r2SCAN predicts that CdTi (P4/nmm, no. 129) has a ΔHf of -0.07 eV atom⁻¹.
HSE06 predicts that Al2Re3MoB4 (Amm2, no. 38) has a volume of 10.4 Å³/atom.
r²SCAN+rVV10 predicts that PtNa2S2 (Immm, no. 71) has a volume of 19.5 Å³/atom.
r²SCAN+rVV10, harmonic predicts that Al2NaKSe4 (I422, no. 97) (element: Na) has a lowest Γ-point optical phonon frequency (r2SCAN, negative if imaginary) of 46 1/cm, a maximum Γ-point phonon frequency ω_max (r²SCAN, no non-analytic term correction) of 411 1/cm, a lowest phonon frequency at cell-doubling wave vectors from r2SCAN (negative values denote imaginary modes) of 38 1/cm, a largest imaginary phonon frequency (r2SCAN, given as negative, 0 if none) of 0 1/cm, a maximum phonon energy ħω_max (r²SCAN) of 435 1/cm and a first moment of the normalized r2SCAN phonon density of states of 173 1/cm.